Calculated properties

Crystal; Symmetry; Case; Functional; Remark; Result
Ir (iridium); #225; He in an interstitial position (He_i), alternative low-energy site, He coordinated by 3 Ir, 1.62 Å from the nearest ideal Ir position; PBEsol on rescaled r2SCAN geometries; not checked against measurements; E − E_ref (no ZPE, ref. = most stable site in r2SCAN, with He adjacent to 4 Ir) 0.02 eV
Al3Sc (scandium trialuminide); #221; F in an interstitial position (F_i), alternative low-energy site, F coordinated by 2 Al, 1.48 Å from the nearest ideal Al position; r2SCAN; not checked against measurements; ZPE-uncorrected site energy measured from the r2SCAN-preferred fluorine site (coordination of 3 Al and 1 Sc) 0.10 eV
Nb2N; P-31m; interstitial H, another low site, H next to 6 Nb and 2 N, 2.17 Å from the nearest ideal Nb site; r2SCAN; not checked against measurements; ZPE-uncorrected site energy measured from the r2SCAN-preferred hydrogen site (coordination of 6 Nb and 2 N) 0.03 eV
NiAl (nickel monoaluminide); #221; P in an interstitial position (P_i), another low-energy site, P with 4 Ni and 2 Al neighbors, 1.41 Å from the nearest ideal Ni lattice position; RPBE on rescaled r2SCAN geometries; not checked against measurements; ZPE-uncorrected site energy measured from the r2SCAN-preferred phosphorus site (coordination of 4 Ni and 4 Al) -0.01 eV
Cu (copper); #225; P in an interstitial position (P_i), alternative low-energy site, P coordinated by 7 Cu, 1.56 Å from the nearest ideal Cu position; r2SCAN+rVV10 on rescaled r2SCAN geometries; not checked against measurements; "relative energy (above r2SCAN's most stable site, which has P next to 6 Cu, host Cu displaced off the lattice sites; without zero-point energy) 0.05 eV"
RhSi (rhodium silicide); #62; B in an interstitial position (B_i), another low-energy site, B with 3 Rh and 4 Si neighbors, 1.66 Å from the nearest ideal Rh lattice position; PBEsol on rescaled r2SCAN geometries; not checked against measurements; ZPE-uncorrected site energy measured from the r2SCAN-preferred boron site (coordination of 4 Si and 5 Rh) 0.24 eV
AuAl2; Fm-3m; interstitial F, another low site, F next to 2 Al, 1.50 Å from the nearest ideal Al site; PBEsol on rescaled r2SCAN geometries; not checked against measurements; E − E_ref (no ZPE, ref. = most stable site in r2SCAN, with F adjacent to 2 Al) 0.10 eV
AlMo3; #223; H in an interstitial position (H_i), another low-energy site, H with 3 Mo and 1 Al neighbors, 1.70 Å from the nearest ideal Mo lattice position; PBEsol on rescaled r2SCAN geometries; not checked against measurements; ZPE-uncorrected site energy measured from the r2SCAN-preferred hydrogen site (coordination of 3 Mo and 1 Al) 0.20 eV